When Ti8C5 (R-3m, No. 166) (+1% biaxial strain in the (11-20) plane) is calculated with GGA-PBEsol, the atomic volume is 12.3 Å^3/atom.
When HNiO2 (Cmcm, No. 63) is calculated with DFT-LDA, the atomic volume is 7.5 Å^3/atom.